Relaxed structures from a DFT study of Ga in place of Ti at the head-to-tail 90° domain wall on (101) in tetragonal PbTiO3

They can include metastable forms and reference structures, such as a clean host or a free molecule. Learned potentials proposed many of the starting structures, and made any amorphous part.

The defect with the wall at one place (GaO156Pb52Ti51, charge -1), relaxed in r2SCAN+rVV10:
260
Lattice="5.7218 7.7498 0 -5.7218 7.7498 0 2.3966 -0.0001 37.0891" pbc="T T T"
O 1.126 1.938 0.375
O -1.722 5.813 0.43
O 1.126 5.813 0.375
O 4 5.813 0.43
O -1.722 9.688 0.43
O 1.126 9.688 0.375
O 4 9.688 0.43
O 1.126 13.562 0.374
O -0.271 3.875 1.798
O -0.272 7.75 1.798
O 5.45 7.75 1.798
O -0.271 11.625 1.798
Ti -0.466 1.938 2.058
Ti -0.466 5.813 2.058
Ti -0.466 9.688 2.058
Ti -0.466 13.563 2.058
Pb 2.291 3.875 2.191
Pb -3.431 7.75 2.191
Pb 2.291 7.75 2.191
Pb 2.291 11.625 2.191
O 1.077 1.938 3.233
O -1.785 5.813 3.248
O 1.077 5.813 3.234
O 3.937 5.813 3.248
O -1.785 9.688 3.248
O 1.077 9.688 3.233
O 3.937 9.688 3.248
O 1.077 13.563 3.233
O 2.393 3.875 4.651
O -3.329 7.75 4.651
O 2.393 7.75 4.651
O 2.392 11.625 4.651
Ti -3.575 5.813 4.926
Ti 2.147 5.813 4.926
Ti -3.575 9.688 4.926
Ti 2.147 9.688 4.926
Pb -0.831 3.876 5.045
Pb -0.831 7.75 5.045
Pb 4.891 7.75 5.045
Pb -0.831 11.625 5.045
O 0.835 1.938 6.098
O -2.018 5.813 6.095
O 0.835 5.813 6.099
O 3.705 5.813 6.095
O -2.017 9.688 6.095
O 0.835 9.687 6.098
O 3.704 9.688 6.095
O 0.834 13.563 6.098
O -0.713 3.876 7.518
O -0.713 7.75 7.518
O 5.009 7.751 7.517
O -0.712 11.625 7.517
Ti -0.963 5.813 7.792
Ti 4.76 5.813 7.791
Ti -0.963 9.688 7.792
Ti 4.759 9.688 7.792
Pb 1.782 3.876 7.921
Pb 1.782 7.75 7.921
Pb -3.939 7.751 7.921
Pb 1.783 11.625 7.921
O 0.601 1.939 8.955
O -2.274 5.813 8.964
O 0.6 5.813 8.957
O 3.449 5.813 8.964
O -2.274 9.689 8.964
O 0.601 9.687 8.956
O 3.448 9.687 8.964
O 0.602 13.563 8.953
O 1.9 3.876 10.381
O 1.9 7.75 10.382
O -3.822 7.751 10.381
O 1.9 11.625 10.381
Ti 1.655 1.939 10.659
Ti 1.653 5.813 10.661
Ti 1.655 9.687 10.659
Ti 1.656 13.563 10.657
Pb -1.321 3.876 10.796
Pb -1.321 7.751 10.796
Pb 4.401 7.75 10.792
Pb -1.321 11.626 10.791
O 0.34 1.939 11.826
O -2.509 5.813 11.824
O 0.339 5.813 11.83
O 3.213 5.813 11.825
O -2.509 9.688 11.824
O 0.34 9.688 11.826
O 3.213 9.688 11.824
O 0.338 13.563 11.82
O -1.209 3.876 13.249
O -1.209 7.751 13.249
O 4.517 7.75 13.244
O -1.205 11.626 13.244
Ti -1.45 5.813 13.535
Ti 4.272 5.813 13.53
Ti -1.451 9.691 13.533
Ti 4.271 9.686 13.533
Pb 1.297 3.88 13.67
Pb 1.297 7.747 13.67
Pb -4.423 7.76 13.651
Pb 1.299 11.617 13.651
O 0.112 1.941 14.687
O -2.769 5.813 14.697
O 0.107 5.813 14.696
O 2.961 5.813 14.703
O -2.766 9.693 14.697
O 0.112 9.686 14.687
O 2.956 9.684 14.698
O 0.12 13.563 14.671
O 1.403 3.879 16.119
O 1.403 7.748 16.119
O -4.297 7.757 16.102
O 1.425 11.62 16.102
Ti 1.175 1.94 16.399
Ti 1.175 5.814 16.416
Ti 1.175 9.688 16.399
Ti 1.201 13.564 16.363
Pb -1.801 7.769 16.537
Pb 3.92 11.609 16.537
Pb 3.918 3.903 16.565
Pb 3.917 7.725 16.565
O -2.981 5.814 17.546
O -0.115 13.564 17.526
O -0.15 1.934 17.558
O -0.148 5.814 17.579
O 2.718 5.814 17.582
O -2.996 9.693 17.565
O -0.15 9.694 17.558
O 2.725 9.684 17.565
O 4.035 3.881 18.991
O 4.035 7.747 18.991
O -1.692 7.758 18.983
O 4.029 11.619 18.983
Ti -1.917 5.814 19.258
Ga 3.772 5.813 19.279
Pb 6.497 7.707 19.348
Ti -1.912 9.703 19.278
Ti 3.81 9.674 19.278
Pb 0.776 11.669 19.348
Pb 0.843 3.893 19.377
Pb 0.845 7.733 19.378
O -0.401 5.814 20.415
O 5.379 5.814 20.412
O -0.362 9.693 20.413
O 5.359 9.685 20.413
O 2.48 13.564 20.448
O 2.489 1.969 20.471
O 2.369 5.815 20.527
O 2.488 9.658 20.471
O 0.964 3.865 21.845
O 0.963 7.762 21.845
O 6.73 7.753 21.821
O 1.009 11.624 21.821
Ti 1.076 5.813 22.023
Ti 0.99 1.927 22.08
Ti 0.991 9.699 22.08
Ti 0.962 13.563 22.059
Pb 3.822 3.861 22.172
Pb -1.864 7.701 22.185
Pb 3.822 7.761 22.172
Pb 3.857 11.673 22.186
O 2.411 13.564 23.23
O 2.411 1.955 23.251
O -0.476 5.814 23.251
O 2.408 5.814 23.286
O 5.267 5.814 23.268
O -0.458 9.711 23.266
O 2.411 9.672 23.252
O 5.264 9.667 23.266
O 3.881 3.88 24.655
O 3.882 7.747 24.655
O -1.835 7.755 24.651
O 3.886 11.621 24.65
Ti -1.58 5.813 24.878
Ti 4.109 5.813 24.909
Ti -1.608 9.692 24.903
Ti 4.114 9.684 24.902
Pb 1.36 3.875 25.004
Pb 1.361 7.749 25.004
Pb 7.094 7.737 25.007
Pb 1.372 11.637 25.007
O 2.561 1.939 26.088
O -0.288 5.813 26.092
O 2.567 5.813 26.099
O 5.426 5.813 26.098
O -0.3 9.688 26.098
O 2.561 9.687 26.088
O 5.422 9.688 26.098
O 2.562 13.563 26.079
O 1.249 3.875 27.511
O 1.249 7.75 27.511
O 6.972 7.751 27.507
O 1.251 11.625 27.507
Ti 1.519 13.563 27.749
Ti 1.514 1.939 27.756
Ti 1.515 5.813 27.76
Ti 1.514 9.687 27.756
Pb 4.498 3.876 27.867
Pb -1.226 7.749 27.864
Pb 4.498 7.749 27.866
Pb 4.495 11.626 27.864
O 2.815 1.937 28.947
O -0.059 5.813 28.936
O 5.666 5.813 28.936
O -0.057 9.689 28.936
O 2.815 9.688 28.947
O 5.664 9.687 28.936
O 2.817 13.563 28.944
O 2.814 5.813 28.953
O 4.367 3.875 30.365
O -1.355 7.75 30.363
O 4.367 7.75 30.365
O 4.367 11.625 30.363
Ti -1.091 5.813 30.614
Ti 4.633 5.813 30.612
Ti -1.09 9.687 30.614
Ti 4.632 9.688 30.614
Pb 1.894 3.876 30.725
Pb 1.894 7.75 30.725
Pb 7.615 7.75 30.723
Pb 1.893 11.625 30.723
O 3.059 1.937 31.79
O 0.216 5.812 31.799
O 3.06 5.813 31.792
O 5.938 5.813 31.799
O 0.216 9.687 31.799
O 3.059 9.688 31.79
O 5.938 9.688 31.799
O 3.059 13.562 31.789
O 1.763 3.875 33.218
O 7.485 7.75 33.217
O 1.763 7.75 33.218
O 1.763 11.625 33.217
Ti 2.011 1.937 33.472
Ti 2.012 5.813 33.473
Ti 2.011 9.688 33.472
Ti 2.011 13.562 33.472
Pb 5 3.875 33.579
Pb -0.722 7.75 33.58
Pb 5 7.75 33.579
Pb 5 11.625 33.58
O 0.447 5.813 34.642
O 6.169 5.813 34.641
O 0.447 9.688 34.641
O 6.169 9.687 34.642
O 3.327 1.937 34.658
O 3.327 5.813 34.659
O 3.326 9.688 34.658
O 3.326 13.562 34.657
O 4.855 3.875 36.052
O -0.867 7.75 36.052
O 4.855 7.75 36.052
O 4.855 11.625 36.052
Ti -0.69 5.813 36.327
Ti 5.031 5.813 36.328
Ti -0.69 9.688 36.327
Ti 5.032 9.688 36.328
Pb 2.286 3.875 36.412
Pb 8.008 7.75 36.412
Pb 2.286 7.75 36.412
Pb 2.286 11.625 36.412

The defect with the wall at one place (GaO156Pb52Ti51, charge -1), relaxed in r2SCAN+rVV10:
260
Lattice="5.7218 7.7498 0 -5.7218 7.7498 0 2.1353 -0.0001 37.0891" pbc="T T T"
O 1.121 1.938 0.376
O -1.727 5.813 0.431
O 1.121 5.813 0.376
O 3.995 5.813 0.431
O -1.727 9.688 0.431
O 1.121 9.688 0.376
O 3.995 9.688 0.431
O 1.121 13.563 0.375
O -0.278 3.875 1.8
O -0.277 7.75 1.8
O 5.444 7.75 1.8
O -0.278 11.625 1.8
Ti -0.473 1.938 2.058
Ti -0.473 5.813 2.058
Ti -0.473 9.688 2.058
Ti -0.473 13.563 2.058
Pb 2.285 3.875 2.19
Pb -3.437 7.75 2.19
Pb 2.284 7.75 2.19
Pb 2.285 11.625 2.19
O 1.071 1.938 3.233
O -1.791 5.813 3.248
O 1.07 5.813 3.234
O 3.931 5.813 3.248
O -1.791 9.688 3.249
O 1.071 9.688 3.233
O 3.93 9.688 3.249
O 1.071 13.563 3.233
O 2.386 3.875 4.651
O -3.336 7.75 4.651
O 2.386 7.75 4.651
O 2.386 11.625 4.651
Ti -3.582 5.813 4.924
Ti 2.139 5.813 4.924
Ti -3.582 9.688 4.924
Ti 2.139 9.688 4.924
Pb -0.839 3.875 5.043
Pb -0.838 7.75 5.043
Pb 4.884 7.75 5.042
Pb -0.838 11.625 5.042
O 0.828 1.938 6.097
O -2.024 5.812 6.093
O 0.828 5.813 6.098
O 3.698 5.813 6.093
O -2.024 9.688 6.093
O 0.828 9.687 6.097
O 3.698 9.688 6.093
O 0.827 13.563 6.097
O -0.72 3.875 7.516
O -0.72 7.75 7.516
O 5.003 7.75 7.516
O -0.719 11.625 7.516
Ti -0.97 1.938 7.788
Ti -0.971 5.813 7.789
Ti -0.97 9.688 7.788
Ti -0.97 13.563 7.787
Pb 1.775 3.876 7.917
Pb 1.775 7.75 7.917
Pb -3.946 7.751 7.917
Pb 1.776 11.625 7.917
O 0.594 1.939 8.953
O -2.282 5.813 8.962
O 0.593 5.813 8.954
O 3.442 5.813 8.961
O -2.281 9.688 8.961
O 0.594 9.687 8.953
O 3.441 9.687 8.961
O 0.595 13.563 8.95
O 1.893 3.876 10.378
O 1.892 7.749 10.378
O -3.829 7.751 10.377
O 1.893 11.625 10.377
Ti 1.646 1.939 10.654
Ti 1.644 5.813 10.657
Ti 1.646 9.687 10.654
Ti 1.647 13.563 10.653
Pb -1.329 3.875 10.79
Pb 4.393 7.75 10.786
Pb -1.329 7.751 10.79
Pb -1.329 11.626 10.785
O 0.332 1.938 11.823
O -2.516 5.813 11.819
O 0.331 5.813 11.826
O 3.205 5.813 11.82
O -2.516 9.687 11.819
O 0.332 9.687 11.823
O 3.206 9.688 11.819
O 0.329 13.563 11.817
O -1.218 3.875 13.245
O -1.218 7.751 13.245
O 4.507 7.75 13.24
O -1.215 11.626 13.24
Ti -1.461 5.813 13.528
Ti 4.261 5.813 13.523
Ti -1.462 9.691 13.526
Ti 4.26 9.685 13.527
Pb -4.433 7.76 13.645
Pb 1.288 11.617 13.645
Pb 1.286 3.879 13.663
Pb 1.286 7.747 13.664
O 0.1 1.94 14.683
O -2.78 5.813 14.691
O 0.095 5.813 14.691
O 2.948 5.813 14.695
O -2.778 9.691 14.69
O 0.1 9.687 14.683
O 2.944 9.685 14.69
O 0.107 13.563 14.668
O 1.39 3.877 16.113
O 1.391 7.749 16.114
O -4.308 7.756 16.097
O 1.413 11.621 16.098
Ti 1.16 1.939 16.392
Ti 1.161 5.813 16.408
Ti 1.16 9.688 16.393
Ti 1.186 13.564 16.357
Pb -1.81 3.859 16.528
Pb -1.81 7.769 16.527
Pb 3.907 7.722 16.559
Pb -1.815 11.655 16.558
O -2.991 5.814 17.538
O -0.125 13.564 17.525
O -0.161 1.929 17.555
O -0.156 5.813 17.577
O 2.706 5.813 17.57
O -3.007 9.69 17.555
O -0.161 9.698 17.555
O 2.715 9.687 17.555
O -1.708 3.873 18.979
O 4.017 7.747 18.988
O -1.707 7.754 18.979
O -1.703 11.63 18.987
Ti -1.951 5.814 19.244
Ga 3.728 5.813 19.28
Ti -1.941 9.699 19.261
Ti 3.781 9.678 19.261
Pb 0.825 3.913 19.389
Pb 0.825 7.715 19.388
Pb 6.465 7.716 19.35
Pb 0.744 11.661 19.35
O 2.467 1.961 20.444
O -0.417 5.814 20.426
O 5.34 5.813 20.421
O -0.384 9.689 20.422
O 2.467 9.667 20.444
O 5.337 9.688 20.422
O 2.452 13.564 20.422
O 2.349 5.811 20.533
O 6.67 7.749 21.828
O 0.949 11.628 21.828
O 0.921 3.863 21.853
O 0.922 7.763 21.852
Ti 0.754 1.924 22.104
Pb 3.466 3.91 22.129
Ti 0.794 5.813 22.076
Pb 3.467 7.717 22.13
Ti 0.754 9.703 22.103
Ti 0.734 13.563 22.082
Pb -2.224 7.737 22.174
Pb 3.498 11.639 22.174
O 2.269 1.937 23.245
O 2.269 9.69 23.244
O 2.272 13.564 23.229
O -0.598 5.814 23.288
O 2.257 5.814 23.286
O 5.114 5.814 23.295
O -0.597 9.7 23.304
O 5.124 9.677 23.304
O 3.664 3.879 24.672
O 3.664 7.748 24.671
O -2.05 7.752 24.658
O 3.672 11.625 24.658
Ti -1.847 5.813 24.886
Ti 3.855 5.813 24.908
Ti -1.864 9.699 24.896
Ti 3.858 9.677 24.896
Pb 1.094 3.876 25.018
Pb 1.094 7.749 25.018
Pb 6.828 7.745 25.023
Pb 1.106 11.63 25.023
O 2.315 1.935 26.089
O -0.537 5.813 26.099
O 2.322 5.814 26.104
O 5.181 5.813 26.106
O -0.549 9.69 26.106
O 2.315 9.692 26.089
O 5.173 9.687 26.106
O 2.322 13.563 26.087
O 0.997 3.875 27.509
O 0.997 7.751 27.509
O 6.72 7.75 27.506
O 0.998 11.626 27.507
Ti 1.255 1.939 27.758
Ti 1.256 5.813 27.763
Ti 1.255 9.687 27.757
Ti 1.258 13.563 27.755
Pb 4.238 3.876 27.858
Pb -1.486 7.752 27.856
Pb 4.238 7.75 27.858
Pb 4.236 11.623 27.855
O 2.558 1.938 28.947
O -0.313 5.813 28.938
O 5.412 5.813 28.939
O -0.311 9.689 28.939
O 2.558 9.688 28.947
O 5.411 9.687 28.939
O 2.558 13.563 28.947
O 2.556 5.813 28.955
O 4.107 3.875 30.367
O -1.615 7.75 30.364
O 4.107 7.751 30.366
O 4.106 11.625 30.363
Ti -1.351 5.813 30.612
Ti 4.372 5.813 30.613
Ti -1.35 9.688 30.613
Ti 4.372 9.688 30.613
Pb 1.635 3.876 30.726
Pb 7.356 7.75 30.724
Pb 1.635 7.75 30.726
Pb 1.634 11.625 30.724
O 2.798 1.937 31.792
O -0.047 5.813 31.799
O 2.799 5.813 31.794
O 5.676 5.813 31.801
O -0.046 9.687 31.801
O 2.798 9.688 31.792
O 5.676 9.688 31.801
O 2.798 13.563 31.791
O 1.5 3.875 33.22
O 1.5 7.75 33.22
O 7.222 7.75 33.219
O 1.499 11.625 33.219
Ti 1.748 1.938 33.473
Ti 1.749 5.813 33.473
Ti 1.748 9.688 33.473
Ti 1.748 13.563 33.472
Pb 4.737 3.875 33.579
Pb -0.984 7.75 33.579
Pb 4.738 7.75 33.579
Pb 4.738 11.625 33.579
O 0.183 5.813 34.643
O 5.905 5.813 34.643
O 0.183 9.688 34.643
O 5.905 9.688 34.643
O 3.063 1.938 34.66
O 3.063 5.813 34.661
O 3.062 9.688 34.66
O 3.062 13.562 34.659
O 4.589 3.875 36.053
O -1.133 7.75 36.053
O 4.589 7.75 36.054
O 4.589 11.625 36.053
Ti -0.956 5.813 36.327
Ti 4.766 5.813 36.327
Ti -0.956 9.688 36.327
Ti 4.766 9.688 36.327
Pb 2.022 3.875 36.412
Pb 7.744 7.75 36.412
Pb 2.022 7.75 36.412
Pb 2.022 11.626 36.411

The defect with the wall at one place (GaO156Pb52Ti51, charge -1), relaxed in r2SCAN+rVV10:
260
Lattice="5.7218 7.7498 0 -5.7218 7.7498 0 2.6089 -0.0001 37.0891" pbc="T T T"
O 1.325 1.938 0.382
O -1.523 5.813 0.437
O 1.325 5.813 0.382
O 4.199 5.813 0.437
O -1.523 9.688 0.437
O 1.325 9.688 0.382
O 4.199 9.688 0.437
O 1.325 13.563 0.381
O -0.071 3.876 1.805
O -0.071 7.75 1.805
O 5.651 7.751 1.805
O -0.071 11.626 1.805
Ti -0.265 1.938 2.062
Ti -0.265 5.813 2.062
Ti -0.265 9.688 2.062
Ti -0.265 13.563 2.062
Pb 2.492 3.876 2.193
Pb -3.23 7.751 2.193
Pb 2.492 7.75 2.193
Pb 2.492 11.625 2.193
O 1.279 1.938 3.238
O 1.279 5.813 3.238
O 1.279 9.688 3.238
O 1.279 13.563 3.238
O -1.583 5.813 3.254
O 4.138 5.813 3.253
O -1.583 9.688 3.253
O 4.138 9.688 3.253
O 2.597 3.876 4.655
O -3.125 7.751 4.655
O 2.597 7.75 4.655
O 2.597 11.625 4.655
Ti -3.371 5.813 4.927
Ti 2.351 5.813 4.927
Ti -3.37 9.688 4.927
Ti 2.351 9.688 4.927
Pb -0.627 3.876 5.045
Pb -0.627 7.75 5.045
Pb 5.095 7.751 5.044
Pb -0.627 11.625 5.044
O 1.04 1.939 6.101
O -1.812 5.813 6.097
O 1.041 5.813 6.102
O 3.911 5.813 6.096
O -1.811 9.688 6.096
O 1.04 9.688 6.101
O 3.91 9.688 6.096
O 1.04 13.563 6.101
O -0.505 3.876 7.518
O -0.505 7.75 7.518
O 5.217 7.751 7.518
O -0.505 11.625 7.518
Ti -0.756 1.938 7.789
Ti -0.756 5.813 7.79
Ti -0.756 9.688 7.789
Ti -0.755 13.563 7.789
Pb 1.989 3.876 7.918
Pb 1.989 7.75 7.918
Pb -3.732 7.751 7.918
Pb 1.99 11.625 7.918
O 0.809 1.939 8.954
O -2.066 5.813 8.964
O 0.808 5.813 8.956
O 3.657 5.813 8.963
O -2.066 9.689 8.963
O 0.809 9.687 8.954
O 3.656 9.687 8.963
O 0.81 13.563 8.952
O 2.108 3.876 10.38
O 2.108 7.75 10.38
O -3.614 7.751 10.379
O 2.107 11.625 10.379
Ti 1.86 1.939 10.655
Ti 1.858 5.813 10.658
Ti 1.86 9.687 10.655
Ti 1.861 13.563 10.653
Pb -1.116 3.876 10.79
Pb -1.116 7.75 10.79
Pb 4.606 7.75 10.785
Pb -1.116 11.626 10.785
O 0.546 1.939 11.824
O -2.303 5.813 11.82
O 0.546 5.813 11.829
O 3.419 5.813 11.819
O -2.302 9.687 11.819
O 0.546 9.687 11.824
O 3.42 9.689 11.819
O 0.544 13.563 11.818
O -1.008 3.877 13.245
O -1.008 7.749 13.245
O 4.717 7.751 13.241
O -1.004 11.625 13.241
Ti -1.253 5.813 13.53
Ti 4.471 5.813 13.524
Ti -1.252 9.69 13.527
Ti 4.47 9.686 13.527
Pb -4.227 7.759 13.644
Pb 1.495 11.616 13.644
Pb 1.493 3.879 13.662
Pb 1.493 7.747 13.662
O 0.308 1.942 14.683
O -2.576 5.813 14.69
O 0.303 5.813 14.695
O 3.155 5.813 14.694
O -2.571 9.692 14.689
O 0.308 9.684 14.683
O 3.151 9.684 14.689
O 0.316 13.563 14.667
O 1.6 3.879 16.116
O 1.6 7.747 16.116
O -4.11 7.756 16.097
O 1.612 11.62 16.097
Ti 1.373 1.938 16.395
Ti 1.374 5.813 16.409
Ti 1.373 9.688 16.395
Ti 1.398 13.563 16.359
Pb -1.605 3.86 16.526
Pb 4.117 7.736 16.542
Pb -1.605 7.766 16.526
Pb -1.605 11.64 16.542
O -2.789 5.813 17.538
O -2.802 9.687 17.548
O 2.92 9.689 17.548
O 0.078 13.563 17.528
O 0.044 1.939 17.559
O 0.054 5.813 17.583
O 2.921 5.813 17.567
O 0.044 9.687 17.559
O -1.49 3.875 18.963
O -1.49 7.751 18.963
O 4.238 7.76 18.963
O -1.484 11.616 18.963
Ti -1.666 5.813 19.25
Ga 4.031 5.813 19.232
Pb 6.746 7.692 19.328
Ti -1.662 9.699 19.265
Ti 4.06 9.677 19.265
Pb 1.024 11.684 19.328
Pb 1.118 3.891 19.357
Pb 1.118 7.735 19.357
O -0.189 5.813 20.404
O 5.583 5.813 20.387
O -0.163 9.685 20.396
O 5.558 9.691 20.396
O 2.687 13.563 20.439
O 2.694 1.962 20.456
O 2.596 5.813 20.466
O 2.694 9.664 20.456
O 1.214 3.867 21.836
O 1.214 7.759 21.836
O 6.965 7.752 21.82
O 1.244 11.624 21.82
Ti 1.498 5.813 22.02
Ti 1.447 1.933 22.064
Ti 1.447 9.693 22.064
Ti 1.44 13.563 22.054
Pb -1.289 3.892 22.183
Pb 4.421 3.895 22.161
Pb -1.289 7.734 22.183
Pb 4.421 7.731 22.161
O -0.119 5.813 23.248
O 5.62 5.813 23.248
O -0.11 9.701 23.246
O 5.612 9.675 23.246
O 2.749 1.945 23.273
O 2.767 5.813 23.276
O 2.748 9.681 23.273
O 2.748 13.563 23.261
O 4.293 3.88 24.665
O 4.293 7.747 24.665
O -1.427 7.754 24.669
O 4.295 11.621 24.669
Ti -1.152 5.813 24.902
Ti 4.552 5.813 24.917
Ti -1.166 9.693 24.91
Ti 4.556 9.683 24.91
Pb 1.817 3.879 25.007
Pb -3.9 7.747 25.015
Pb 1.817 7.748 25.007
Pb 1.822 11.629 25.015
O 2.987 1.942 26.098
O 0.139 5.813 26.106
O 2.989 5.813 26.102
O 5.856 5.813 26.107
O 0.133 9.69 26.104
O 2.987 9.684 26.098
O 5.855 9.686 26.104
O 2.986 13.563 26.095
O 1.675 3.876 27.523
O 1.675 7.75 27.523
O 7.399 7.751 27.523
O 1.677 11.625 27.523
Ti 1.945 1.94 27.763
Ti 1.943 5.813 27.766
Ti 1.945 9.686 27.763
Ti 1.947 13.563 27.761
Pb -0.795 3.876 27.873
Pb -0.795 7.75 27.873
Pb 4.929 7.75 27.876
Pb -0.793 11.626 27.876
O 0.366 5.813 28.945
O 6.09 5.813 28.945
O 0.367 9.688 28.945
O 6.088 9.688 28.945
O 3.241 1.939 28.959
O 3.24 5.813 28.961
O 3.241 9.687 28.959
O 3.243 13.563 28.958
O 4.788 3.876 30.374
O -0.934 7.751 30.373
O 4.788 7.75 30.374
O 4.788 11.625 30.373
Ti -0.67 5.813 30.621
Ti 5.053 5.813 30.621
Ti -0.67 9.688 30.621
Ti 5.052 9.688 30.621
Pb 2.315 3.876 30.731
Pb -3.408 7.751 30.73
Pb 2.315 7.75 30.731
Pb 2.314 11.625 30.73
O 3.479 1.938 31.8
O 0.634 5.813 31.808
O 3.479 5.813 31.8
O 6.357 5.813 31.808
O 0.635 9.688 31.808
O 3.479 9.688 31.8
O 6.357 9.688 31.808
O 3.478 13.563 31.799
O 2.178 3.876 33.226
O 2.178 7.75 33.226
O 7.9 7.751 33.225
O 2.178 11.625 33.225
Ti 2.426 1.938 33.478
Ti 2.426 5.813 33.479
Ti 2.426 9.688 33.478
Ti 2.426 13.563 33.478
Pb -0.307 3.876 33.585
Pb -0.307 7.75 33.585
Pb 5.415 7.751 33.585
Pb -0.307 11.625 33.585
O 0.861 5.813 34.649
O 6.583 5.813 34.649
O 0.861 9.688 34.649
O 6.583 9.688 34.649
O 3.74 1.938 34.666
O 3.74 5.813 34.667
O 3.74 9.688 34.666
O 3.74 13.563 34.666
O 5.267 3.876 36.06
O -0.455 7.75 36.059
O 5.267 7.75 36.06
O 5.267 11.625 36.059
Ti -0.279 5.813 36.333
Ti 5.443 5.813 36.333
Ti -0.279 9.688 36.333
Ti 5.443 9.688 36.333
Pb 2.698 3.875 36.416
Pb -3.024 7.75 36.416
Pb 2.698 7.751 36.416
Pb 2.698 11.625 36.416
